DFT results

LaCuAl6 (P4/mmm), (102) surface by r2SCAN meta-GGA → work function 4.2 eV
(10-12) ZrYB4 surface (P6/mmm, hexagonal) by r2SCAN meta-GGA → work function 3.5 eV
(21-30) MoW6 surface (R-3, rhombohedral) by r2SCAN meta-GGA → work function 4.3 eV
(111) fcc gallium surface by DFT (PBEsol) → work function 4.0 eV [expt.: Ga (Cmce): work function = 4.32 eV (polycrystal, photoelectric effect)]
(010) W2SiB2 surface (Cmmm, orthorhombic) by r2SCAN meta-GGA → work function 4.5 eV
Zr5AlPb2 (I4/mcm), (411) surface by r2SCAN meta-GGA → work function 3.8 eV
Y3SiTe2 (Immm), (001) surface by r2SCAN+rVV10 → work function 3.2 eV
(023) Pt5Ge surface (C2/m, monoclinic) by r2SCAN meta-GGA → work function 5.4 eV